DFT results

NbSi₂ (space group P6₂22), Oᵢ, at 1 bar O₂, assuming no compound formation; PBEsol on rescaled r2SCAN geometries (remark: not checked against measurements); log10 of the equilibrium concentration of dissolved O in atoms per host atom at 400 °C: -2.3; log10 of the equilibrium concentration of dissolved O in atoms per host atom at 800 °C: -3.2